DFT results

We ran vdW-DF3-opt1 on Au substituting for Ag in PtAgBi6 (space group R-3) (1 in 4) (remark: doubtful) and found that its density of states within about 0.4 eV of the Fermi energy is 0.485 states/eV per atom. We ran WC on substitutional Si on the In site (site 1 of 2) in InSb-IV (space group Cmcm) (1-in-12 replacement) and found that its density of states within about 0.4 eV of the Fermi energy is 0.420 states/eV per atom. We ran r2SCAN+D3(BJ) on a neutral Te monovacancy (site 3 of 4) in Pt5PdTe12 (space group C2/m) (36-atom supercell) and found that its density of states within about 0.4 eV of the Fermi energy is 0.363 states/eV per atom. We ran HSEsol on SrY2Sn9 (space group P4/mmm) and found that its density of states within about 0.4 eV of the Fermi energy is 0.399 states/eV per atom. We ran r2SCAN+D3(BJ) on substitutional Si on the Se site (site 2 of 2) in NbSe2 (space group P6_3/mmc) (1-in-32 replacement) and found that its density of states within about 0.4 eV of the Fermi energy is 0.546 states/eV per atom. We ran DFT-LDA on substitutional Ba on the K site in K2HfNbO6 (space group Fm-3m) (1-in-8 replacement) and found that its density of states within about 0.4 eV of the Fermi energy is 0.407 states/eV per atom. When a neutral Ti vacancy in Al4Ti2C5 (space group R-3m) (33-atom cell) is calculated with OFR2, the density of states within about 0.4 eV of the Fermi energy is 0.326 states/eV per atom. We ran r2SCAN meta-GGA on neutral antisite Ca on the Pd sublattice in Ca2Pd3Si (space group R-3m) (24-atom supercell) and found that its density of states within about 0.4 eV of the Fermi energy is 0.388 states/eV per atom. We ran r2SCAN+D3(BJ) on a neutral native N interstitial in Hf4ZrTiN6 (space group P3) (36-atom supercell) and found that its density of states within about 0.4 eV of the Fermi energy is 0.246 states/eV per atom. We ran HISS on neutral antisite In on the Al sublattice in ordered Hf0.5Zr0.5In0.5Al0.5 (space group P4mm) (32-atom supercell) and found that its density of states within about 0.4 eV of the Fermi energy is 0.497 states/eV per atom. When Ti6PdSn (space group Pm-3) is calculated with HSE06 hybrid DFT (remark: doubtful: the k-mesh, or the interpolation on it, may be too coarse), the density of states within about 0.4 eV of the Fermi energy is 0.616 states/eV per atom. We ran r2SCAN+rVV10 on substitutional Zr on the Ti site in TiCu2 (space group P6/mmm) (1-in-9 replacement) and found that its density of states within about 0.4 eV of the Fermi energy is 0.646 states/eV per atom.